DFT results

Compound & Space group & System & Method & Mean density of states in a window of roughly ±0.4 eV centred on E_F [states/eV per atom] \\
\hline
Nb3As & Pm-3n & Ge dopant on an As site, 12.5% Ge & PBEsol & 0.768 \\